Computed values

Compound	Case	Functional	Remark	Result
amorphous indium-gallium oxide (1:5 In:Ga)	Ga atom (bonded to 5 O; 2.55 Å from the defect) at interstitial H (charge +1; as a hydroxyl; nearest metals Ga at 2.3 Å, Ga at 2.6 Å, Ga at 2.6 Å, Ga at 2.7 Å and Ga at 2.9 Å)	DFT (r2SCAN)	such values missed their lab check; a learned potential made the glass; the sign means little, as η is near 1	C_Q (e²qQ/h) of ⁷¹Ga 11.2 MHz; quadrupolar asymmetry 0.96
amorphous In-Ga-Zn oxide (In:Ga:Zn = 2:1:1)	Ga atom (bonded to 4 O; 3.85 Å from the defect) at an O vacancy (charge 0; the missing O was bonded to 3 In and 1 Zn; nearest metals In at 1.8 Å, In at 2.0 Å, Zn at 2.1 Å, In at 2.6 Å and Ga at 3.3 Å)	DFT (r2SCAN)	such values missed their lab check; a learned potential made the glass	C_Q (e²qQ/h) of ⁷¹Ga -14.1 MHz; quadrupolar asymmetry 0.64
amorphous InGaZnO4 cooled from the melt at 3 K/ps	Ga atom (bonded to 5 O; 2.14 Å from the defect) at an O vacancy (charge +2; the missing O was bonded to 3 Ga; nearest metals Ga at 1.7 Å, Ga at 2.1 Å, Ga at 2.7 Å, Ga at 2.7 Å and In at 3.3 Å)	LAK on r2SCAN geometries	such values missed their lab check; a learned potential made the glass; includes a lasting rearrangement of the glass	C_Q (e²qQ/h) of ⁷¹Ga -22.7 MHz
amorphous gallium-zinc oxide (2:1 Ga:Zn)	Ga atom (with a share of the trapped electrons; neighbours O at 1.90, 1.98, 2.01 and 2.11 Å; nearest metal Ga at 2.61 Å; 1.56 Å from the defect) at an O vacancy (charge 0; the missing O was bonded to 3 Ga; nearest metals Ga at 1.4 Å, Ga at 1.6 Å, Ga at 2.3 Å, Ga at 3.4 Å and Zn at 3.4 Å)	DFT (r2SCAN)	such values missed their lab check; a learned potential made the glass	C_Q (e²qQ/h) of ⁷¹Ga -10.3 MHz; quadrupolar asymmetry 0.51